cyclo[CCHCH(O)CHCH]* + * → cyclo[CCCHCH(O)CH]* + H* over Ir(100) was studied in harmonic transition-state theory on r2SCAN+rVV10//rev-vdW-DF2 (remark: the same calculation in rev-vdW-DF2 missed its lab check on barriers), where its log10(kf/s⁻¹) at 200 °C equals 9.2, its log10(kf/s⁻¹) at 300 °C equals 9.9, its log10(kf/s⁻¹) at 400 °C equals 10.4 and its log10 of the backward rate constant in site⁻¹ s⁻¹ at 300 °C and unit coverages equals 7.6. Within PBEsol on HSE06 geometries, the complex formed by a substitutional Al impurity at the B site and a substitutional C impurity at the B site in h-BN (P63/mmc, #194) (at the measured lattice, charge 0, spin 1/2, about C1 symmetry, nucleus: B with 3 N at 1.45 Å, 2.48 Å from the atom with the most spin) is found to have an isotropic component of the boron-11 hyperfine interaction of 1.23 MHz, a dipolar hyperfine coupling T of ¹¹B (A∥ = a_iso + 2T) of 1.70 MHz, an e²qQ/h for ¹¹B of 3.19 MHz and a net spin within the atom's Voronoi cell of 0.030 electrons. Within HSE06 ΔSCF on r2SCAN+rVV10 geometries, a surface O atom (bonded to 2 H and Hf; donating an H bond to Cl, donating an H bond to O; 2.8 Å below the adsorbate-free surface's top heavy atom) beside reacted WCl6 (split into Cl5W (on Hf and O) and Cl (on Hf)) on HfO2 (amorphous, 6.7 surface OH per nm²) (θ = 0.84 nm⁻²) (remark: its lab check passed, but had no case like this; one small patch, and a learned potential made the glass; other products may be lower) is found to have an EB(O 1s) (adsorbate-free surface E_vac = 0, calibrated to one experimental line) of 537.63 eV and an O 1s binding energy shift relative to the substrate peak of 3.28 eV. In on Si's site next to interstitial Ni in diamond cubic Si (Fd-3m) (charge +1, atom: Si with 1 Ni at 2.32 Å, 3 Si at 2.33 to 2.36 Å and 1 In at 2.73 Å, 2.3 Å from the defect) was studied in PBEsol ΔSCF on r2SCAN geometries (remark: such values missed their lab check; one k-point can split like atoms by about 0.3 eV; the frozen core may make Si's shifts 10 to 20% too large; less sure, as charge may have moved towards the hole), where its change in silicon 2p binding energy from its perfect-crystal value equals 0.10 eV.